Calculated properties

With HSE06, we obtain for Zn12ScZrTi4O7N11 in Pm a formation energy of -1.25 eV per atom.
Calculations on the (111) face of Ni₆GeB₂ in Immm (spin-paired calculation) with r²SCAN yield a surface energy σ of 1.84 J/m^2.
With r²SCAN, we obtain for PdBaLi in P4/nmm a B_0 of 28 GPa.
With r²SCAN, we obtain for Ni₄SmSb₂ in I4/mcm a shear modulus G of 38 GPa and an elastic modulus of 104 GPa.
With r²SCAN+rVV10, we obtain for GaCuCOCl₄ in P1̄ a B_0 of 12 GPa.
Calculations on HgSi₂O₄ in Imma with HSE06 yield a calculated VBM–CBM gap of 3.39 eV.
With r²SCAN, we obtain for the (112̄0) face of dinickel germanide in P6₃/mmc a r²SCAN adsorption energy E_ads of molecularly adsorbed H₂S of -0.61 eV.
Calculations on NiTaSi in F4̄3m with r²SCAN yield a magnetic moment of 0.00 μ_B/atom.
Calculations on La₄KSiTe₄ in R3̄m with r²SCAN yield a shear modulus G of 23 GPa and an elastic modulus of 58 GPa.
Calculations on Ga₃ScY in Cmcm with r²SCAN yield a mean atomic volume of 20.6 A^3/atom.
Calculations on S on Cl's site in HfW3Cl10 in C2/m with the study of a defect (r²SCAN+rVV10, along one configuration coordinate) yield an acceptor emission bandwidth at RT of 0.36 eV and a Huang-Rhys factor of the defect of 12.8.
With r²SCAN, we obtain for Al₈Cu₄Hf in I4/mmm a B_0 of 126 GPa.
Calculations on lithium tetrasilicate in Ccc2 with r²SCAN yield a calculated VBM–CBM gap of 6.13 eV.
With B3LYP, we obtain for Al₁₆Cu₁₆GeTe₁₆S₁₅ in P1 a formation energy of -0.76 eV per atom.
Calculations on B₇O₂N₅F₂ in P2₁/m with r²SCAN+rVV10 yield a mean atomic volume of 9.8 A^3/atom.
With r²SCAN, we obtain for gallium monoarsenide in P4₂/mnm a crystal density of 5.00 g/cm3, an energy relative to the most stable decomposition products of 85 meV atom⁻¹ and an E_coh per atom of 3.22 eV per atom. When GaAs (F-43m) is measured, the cohesive energy is 651 kJ/mol (298 K, from formation enthalpies). When GaAs (cubic, F-43m) is measured, the density is 5.31 g/cm³ (298 K).
Calculations on Cd₃Cs₂S₄ in Ibam with r²SCAN yield a crystal density of 4.44 g/cm3 and an E_coh per atom of 2.82 eV per atom.
Calculations on Nd₆La₁₃O₂₈ in R3̄m with r²SCAN (remark: 4f levels left out) yield a calculated VBM–CBM gap of 0.00 eV.
Calculations on AlGaLi₂O₄ in R3̄m with HSE06 yield a calculated VBM–CBM gap of 6.73 eV.
With r²SCAN, we obtain for Ga₅Li₆N₇ in R3m a shear modulus G of 101 GPa and an elastic modulus of 242 GPa.
Calculations on the (110) face of GaCuBa in I4₁md with r²SCAN yield a surface energy σ of 0.62 J/m^2.
Calculations on apatite-type Dy₅Si₃O₁₂N with PBEsol (remark: 4f levels left out) yield a calculated VBM–CBM gap of 1.91 eV.
Calculations on the (210) face of RhCa₂H₆ in Fm3̄m with r²SCAN yield an E_vac − E_F of 2.69 eV.
With r²SCAN+rVV10, we obtain for the (121) face of SnGa₂MgNa₄O₈ in P2/m a surface energy σ of 0.97 J/m^2.
With HSE06, we obtain for Sc2O3 in R-3c a static relative permittivity of 17.8. In the lab, Sc2O3 (Ia-3) shows a static permittivity of 14.5.
With r²SCAN+rVV10, we obtain for Be₄MgSe₂S₃ in Imm2 a smallest principal value of the conduction-band effective mass tensor of 0.34 m0, a m*_e along the heaviest axis of 0.59 m0, an energy separation to the next conduction band at the CBM of 1.02 eV, a minimum energy separation to the next conduction band for states near the CBM of 0.48 eV, an abs(E_c↑ − E_c↓) of 0.00 eV and a hole effective mass in the lightest direction of 0.22 m0.
With r²SCAN, we obtain for the (001) face of Ru₃Y₅ in I4/mcm (remark: on (001), next to Ru and Y) a r²SCAN co-adsorption energy of adjacent CH₄ fragments of -0.91 eV.
Calculations on the (201̄) face of Al₂CrC₂ in C2 with r²SCAN yield a surface energy σ of 1.81 J/m^2.
Calculations on K2Sc6Se9 in P-31m with r²SCAN yield a shear modulus G of 27 GPa and an elastic modulus of 67 GPa.
With r²SCAN, we obtain for Ni₁₇Dy₆Si₆ in Fm3̄m (remark: 4f moments left out) a largest atom-resolved magnetic moment of 0.52 Bohr magnetons, a magnetic polarization J of 0.06 T and a magnitude of the spin polarisation of the Fermi-level density of states of 7 %.
Calculations on Nb₄Na₂O₅Cl₂ in I4/mmm with r²SCAN yield a crystal density of 4.78 g/cm3, an energy relative to the most stable decomposition products of 29 meV atom⁻¹, an E_coh per atom of 5.73 eV per atom and a total density of states (TDOS) at E_F of 0.15 per eV per atom.
Calculations on the (021) face of scandium digermanide in Cmcm with LDA yield an E_vac − E_F of 4.79 eV.